PBEsol gives a neutral Ni vacancy (4-fold site) in Sr2PdNi3As4 (P-4m2) (30-atom cell) a density of states within about 0.4 eV of the Fermi level of 0.550 states/eV per atom. HSE06 predicts that a neutral Nb vacancy (site 1 of 2) in TaNb4C5 (R-3m) (40-atom cell) has a density of states within about 0.4 eV of the Fermi level of 0.257 states/eV per atom. MS-PBEl predicts that rhombohedral Rh₃ScSi₇ (R3̄c, #167) has a density of states within about 0.4 eV of the Fermi level of 0.192 states/eV per atom. BEEF-vdW gives a substitutional K impurity at the Sr site (3-fold site) in monoclinic AgSr₂ (C2/m, #12) (1 in 24) a density of states within about 0.4 eV of the Fermi level of 0.829 states/eV per atom. r2SCAN gives In substituting for Mo in MoP2 (Cmc21) (1 in 12) a density of states within about 0.4 eV of the Fermi level of 0.228 states/eV per atom. TASK gives Ti substituting for V in Ta2VRu5 (Pbam) (1 in 4) a density of states within about 0.4 eV of the Fermi level of 0.493 states/eV per atom. PBEsol predicts that tetragonal Ag₂BaZn₂ (I4/mmm, #139) has a density of states within about 0.4 eV of the Fermi level of 0.495 states/eV per atom. vdW-DF gives orthorhombic AgFe₂S₃ (Cmce, #64) a density of states within about 0.4 eV of the Fermi level of 0.797 states/eV per atom.